Calculated properties

r2SCAN+rVV10 run on (0001) face of low quartz (α-SiO2), terminated by geminal silanols at 9.7 per nm², N atom (in C12H33HfN4; bonded to 2 C and Hf; one of 3 alike) of reacted Hf(NEtMe)4 (turned into C12H33HfN4 (with H from the slab, on O)), areal coverage of 0.70 per square nanometer (remark: other products may be lower) finished: shortest bond length N-C = 1.45 Å, longest bond length N-C = 1.46 Å, bond length N-Hf = 2.03 Å, height above the adsorbate-free surface's top heavy atom = 2.7 Å
r2SCAN+rVV10 run on pristine monoclinic HfO2(-111), N atom (in C6H18HfN3; bonded to 2 C and Hf, and to Hf of the surface; one of 2 alike) of the adsorbed product of the step Hf(NMe2)4 → Hf(NMe2)3* + NMe2*, areal coverage of 0.76 per square nanometer (remark: the product may have lower forms) finished: shortest bond length N-C = 1.46 Å, longest bond length N-C = 1.47 Å, bond length N-Hf = 2.19 Å, bond length N-Hf (to the surface) = 2.32 Å, height above the adsorbate-free surface's top heavy atom = 1.3 Å
r2SCAN+rVV10 run on (2×2)-O/Ru(0001) (0.25 ML, hcp hollow), N atom (in C4H12N2Si; bonded to 2 C and Si) of reacted SiH2(NMe2)2 (split into C4H12N2Si (on O and Ru) and 2 × H (on Ru)), areal coverage of 0.99 per square nanometer (remark: other products may be lower) finished: shortest bond length N-C = 1.45 Å, longest bond length N-C = 1.46 Å, bond length N-Si = 1.71 Å, height above the adsorbate-free surface's top heavy atom = 2.4 Å
r2SCAN+rVV10 run on clean rutile TiO2(110) surface, N atom (in C6H18HfN3; bonded to 2 C and Hf, and to Ti of the surface) of the adsorbed product of the step Hf(NMe2)4 → Hf(NMe2)3* + NMe2*, areal coverage of 0.87 per square nanometer (remark: the product may have lower forms) finished: shortest bond length N-C = 1.47 Å, longest bond length N-C = 1.48 Å, bond length N-Hf = 2.29 Å, bond length N-Ti (to the surface) = 2.12 Å, height above the adsorbate-free surface's top heavy atom = 1.0 Å